Calculated properties

crystal & space group & system & method & result \\
\hline
TaMo2Si6 & C2/m & - & BEEF-vdW & density of electronic states g(E) within roughly 0.2 eV on either side of the Fermi level 0.300 states/eV per atom \\
monoclinic As$_2$In$_8$PSb$_5$ & Cm & - & r2SCAN meta-GGA & formation energy per atom -0.27 eV per atom \\
rhombohedral S$_4$Te$_3$Zn$_7$ & R3m & neutral Cu interstitial, 42-atom simulation cell, with respect to the elemental phases & r2SCAN+rVV10 & energy of formation 2.48 eV \\
GdRu2B2 & Fddd & (001) surface, 7.3 Å film & r2SCAN meta-GGA & density of electronic states g(E) within roughly 0.2 eV on either side of the Fermi level 0.331 states/eV per atom; spin polarisation of the electronic states near the Fermi level 7.47 %; max. atomic spin moment m$_s$ 6.813 μB \\
Ca2LaGa6 & P6/mmm & - & HSEsol & density of electronic states g(E) within roughly 0.2 eV on either side of the Fermi level 0.400 states/eV per atom \\
IrS2 & Pa-3 & - & DFT (PBEsol) & density of electronic states g(E) within roughly 0.4 eV on either side of the Fermi level 0.669 states/eV per atom \\
tetragonal IN$_3$Rb$_2$(100) surface & P4/mbm & thickness t = 15.5 Å & r2SCAN meta-GGA & electron affinity 0.92 eV \\
tetragonal Ti-Cu-Al compound TiCu$_2$Al & P4mm & Sc incorporated on the Ti sublattice (site 2 of 3), sublattice concentration 1/12 & r2SCAN+SOC & density of electronic states g(E) within roughly 0.4 eV on either side of the Fermi level 0.454 states/eV per atom \\
orthorhombic AsTaTe & Immm & - & DFT (PBEsol) & volume 20.5 Å³ per atom \\
trigonal TiVN (titanium vanadium nitride) & P3m1 & neutral N-site vacancy, 27 atoms/cell & r2SCAN meta-GGA & average nearest-neighbor outward relaxation at the defect site 0.059 Å; maximum host-atom displacement 0.063 Å \\
monoclinic Cs-Cd-Zn-Pb compound Cs$_4$CdZnPb$_2$ & C2/m & - & HSE06 hybrid DFT & calculated largest energy gap near the Fermi level 0.678 eV; calculated HOMO-LUMO gap 0.678 eV \\
trigonal PdAuSnSb (palladium gold tin antimonide) & P3m1 & (11$\bar{2}$0) surface, thickness t = 4.2 Å & r2SCAN meta-GGA & density of electronic states g(E) within roughly 0.2 eV on either side of the Fermi level 0.481 states/eV per atom \\
YAuSi & P-6m2 & (11-20) surface, 10.7 Å film & r2SCAN meta-GGA & density of electronic states g(E) within roughly 0.2 eV on either side of the Fermi level 0.406 states/eV per atom \\
cubic Mn$_3$Co$_8$Si$_5$ (manganese cobalt silicide) & Pm$\bar{3}$m & Ni incorporated on the Mn sublattice, sublattice concentration 1/6 & r2SCAN meta-GGA & lattice parameter along the a axis 5.567 Å; mean dopant-site bond length (CN = 8) 2.395 Å; volume change per atom -0.195 % \\
rhombohedral Ca$_3$GeN$_3$ & R$\bar{3}$ & - & vdW-DF3-opt2 & formation energy per atom -1.01 eV per atom \\
SrNi2Ge & P63/mmc & Ag substituting for Ni, 1 in 16 & r2SCAN+rVV10 & energy of substitution 0.74 eV \\